Calculated properties

Si–H bond oxidation in SiH₂(OH)-H by aqueous H₂O₂ (reactants plus 3 explicit H2O, etchant conc. 1 M, multistep oxidative route) was studied in LC-ωPBE-D3(BJ)/SMD//B3LYP-D4 (remark: this method missed its lab check; the change with temperature is unreliable), where its log10 k (Eyring, per bond, k in s⁻¹, 80 °C, 1 M etchant) equals -7.5.

Within LC-ωPBE-D3(BJ)/SMD//B3LYP-D4, neutral hydrolysis of the W–N bond of WO₂(OH)-NHWO₂OH (a model cluster for the oxidized tungsten nitride surface) in water (hydrolysis in pure water, 3 additional explicit water molecules) (remark: this method missed its lab check; the change with temperature is unreliable; the metal has fewer neighbors than in many solids, so may react far more easily than its film; the metal may hold too few waters; ωB97M-V's barriers on metals are below measured ones; forms with a further bridge, which can be much lower, were left out) is found to have a log₁₀(k_TST/s⁻¹) per bond (pure H₂O, 80 °C) of 8.4 and a log₁₀(k_TST/s⁻¹) per bond (pure H₂O, 160 °C) of 9.3.

the aqueous-phase reaction of H₃PO₄, aided by H₃O⁺, with the silicon nitride model compound Si(NHSiH₃)F₂-NHSiH₃ to break the Si–N bond (associative mechanism, 3 additional explicit waters, preformed etchant complex at 1 mol/L) was studied in ωB97M-V/C-PCM//B3LYP-D4 (remark: this method missed its lab check; the change with temperature is unreliable; ωB97M-V's Si-N barriers are far below those from measured etch rates), where its log10 k (Eyring, per bond, k in s⁻¹, 80 °C, 1 M preassociated etchant) equals 3.6 and its log10 k (Eyring, per bond, k in s⁻¹, 160 °C, 1 M preassociated etchant) equals 3.5.

the reaction in which ClO⁻ in water oxidizes the silicon–silicon bond of the Si model cluster SiH₂(OH)-SiH₃ (extra explicit H2O: 3, etchant: 1 mol/L, mechanism: one-step oxidation) was studied in r2SCAN-D4/SMD//B3LYP-D4 (remark: this method missed its lab check; the change with temperature is unreliable; only the oxidant's O transfer was searched, and its Cl transfer may be much faster), where its log10 k (Eyring, per bond, k in s⁻¹, 80 °C, 1 M etchant) equals 6.3.

Within LC-ωPBE-D3(BJ)/SMD//B3LYP-D4, the aqueous cleavage of the Si-H bond of SiH2(NH2)-H (a cluster model of hydrogen-rich nitride or polysilazane) by water (microsolvated by 3 additional waters, in pure water, associative channel) (remark: this method missed its lab check; the change with temperature is unreliable; probably overstates the barrier, as another protonated group would leave first) is found to have a log₁₀(k_TST/s⁻¹) per bond (pure H₂O, 80 °C) of -2.1 and a log₁₀(k_TST/s⁻¹) per bond (pure H₂O, 160 °C) of 0.0.

the aqueous cleavage of the Si-O bond of Si(OSiH3)2(OH)-OH (a cluster model of SiO2) by HF2⁻ with NH4⁺ (3 further explicit waters, etchant at 1 mol/L, its parts already together, associative path) was studied in LC-ωPBE-D3(BJ)/SMD//B3LYP-D4 (remark: this method missed its lab check; the change with temperature is unreliable), where its log10 k (Eyring, per bond, k in s⁻¹, 80 °C, 1 M preassociated etchant) equals 2.5.

the aqueous cleavage of the Si-Si bond of SiH2(SiH3)-SiH3 (a cluster model of silicon) by HF (4 further explicit waters, etchant at 1 mol/L, direct path with no adduct) was studied in r2SCAN-D4/SMD//B3LYP-D4 (remark: this method missed its lab check; the change with temperature is unreliable), where its log10 k (Eyring, per bond, k in s⁻¹, 80 °C, 1 M etchant) equals -4.2.

Within PBE0-D3(BJ)/SMD//B3LYP-D4, the aqueous reaction of water with the SiGe model cluster Si(GeH₃)(OH)₂-GeH₃ that breaks the Si–Ge bond (microsolvated by 4 additional waters, in pure water, associative channel) (remark: this method missed its lab check; the change with temperature is unreliable; ωB97M-V's barriers for Ge and SiGe are far above those from measured etch rates) is found to have a log₁₀(k_TST/s⁻¹) per bond (pure H₂O, 80 °C) of 1.4 and a log₁₀(k_TST/s⁻¹) per bond (pure H₂O, 160 °C) of 1.7.

Within PBE0-D3(BJ)/SMD//B3LYP-D4, the aqueous cleavage of the Si-Si bond of SiH-Si at a corner of a ten-atom cage cut from silicon and capped with H, as on a (111) face (a cluster model of silicon) by HF with H3O⁺ (3 further explicit waters, etchant at 1 mol/L, its parts already together, direct path with no adduct) (remark: this method missed its lab check; the change with temperature is unreliable) is found to have a log10 k (Eyring, per bond, k in s⁻¹, 80 °C, 1 M preassociated etchant) of -12.5.

the aqueous reaction of water with the GeO₂ model cluster Ge(OH)₃-OGe(OH)₃ that breaks the Ge–O bond (microsolvated by 4 additional waters, in pure water, associative channel) was studied in LC-ωPBE-D3(BJ)/SMD//B3LYP-D4 (remark: this method missed its lab check; the change with temperature is unreliable), where its log₁₀(k_TST/s⁻¹) per bond (pure H₂O, 80 °C) equals 2.3 and its log₁₀(k_TST/s⁻¹) per bond (pure H₂O, 160 °C) equals 1.9.

the aqueous cleavage of the Si-O bond of Si(OH)3-OAl(OH)2(H2O) (a cluster model of a silicate of Al) by HF with H3O⁺ (3 further explicit waters, etchant at 1 mol/L, its parts already together, associative path) was studied in r2SCAN-D4/SMD//B3LYP-D4 (remark: this method missed its lab check; the metal has fewer neighbors than in many solids, so may react far more easily than its film; the metal may hold too few waters; forms with a further bridge, which can be much lower, were left out), where its log10 k (Eyring, per bond, k in s⁻¹, 25 °C, 1 M preassociated etchant) equals 3.9.

Within PBE0-D3(BJ)/SMD//B3LYP-D4, the scission of the Si-N bond of Si(NH₂)₂(OH)-NH₂ (a Si3N4 model cluster) by H₂F₃⁻ in aqueous solution (3 extra explicit H2O, [etchant] = 1 M, associative pathway) (remark: this method missed its lab check; the change with temperature is unreliable; ωB97M-V's Si-N barriers are far below those from measured etch rates) is found to have a log10 k (Eyring, per bond, k in s⁻¹, 80 °C, 1 M etchant) of 9.0.

the aqueous cleavage of the Ti-N bond of Ti(NH2)3-NHTi(NH2)3 (a cluster model of a nitrogen-rich nitride of Ti) by HF2⁻ (3 added explicit waters, c(etchant) = 1 mol/L, via initial addition of the new group to the metal) was studied in PBE0-D3(BJ)/SMD//B3LYP-D4 (remark: this method missed its lab check; the change with temperature is unreliable; rough, as its top isn't a saddle; the metal has fewer neighbors than in many solids, so may react far more easily than its film; the metal may hold too few waters; ωB97M-V's barriers on metals are below measured ones; forms with a further bridge, which can be much lower, were left out), where its log10 k (Eyring, per bond, k in s⁻¹, 80 °C, 1 M etchant) equals 7.2.

the aqueous cleavage of the Si-P bond of Si(OH)3-PH2 (a cluster model of phosphorus-doped silicon) by HF2⁻ (3 further explicit waters, etchant at 1 mol/L, associative path) was studied in ωB97M-V/C-PCM//B3LYP-D4 (remark: this method missed its lab check; the change with temperature is unreliable), where its log10 k (Eyring, per bond, k in s⁻¹, 80 °C, 1 M etchant) equals 4.7.

aqueous-phase silicon–nitrogen bond hydrolysis assisted by NH₃ in silicon nitride modeled as the Si(OH)₂F-NHSiH₃ cluster (3 extra explicit H2O, [etchant] = 1 M, associative pathway) was studied in PBE0-D3(BJ)/SMD//B3LYP-D4 (remark: this method missed its lab check; the change with temperature is unreliable; ωB97M-V's Si-N barriers are far below those from measured etch rates), where its log10 k (Eyring, per bond, k in s⁻¹, 80 °C, 1 M etchant) equals 5.4.

the HF-driven aqueous cleavage of the Si-N bond in the Si-rich SiN_x model cluster Si(SiH₃)₃-NHSiH₃ (3 extra explicit H2O, [etchant] = 1 M, associative pathway) was studied in PBE0-D3(BJ)/SMD//B3LYP-D4 (remark: this method missed its lab check; the change with temperature is unreliable; ωB97M-V's Si-N barriers are far below those from measured etch rates), where its log10 k (Eyring, per bond, k in s⁻¹, 80 °C, 1 M etchant) equals 2.1.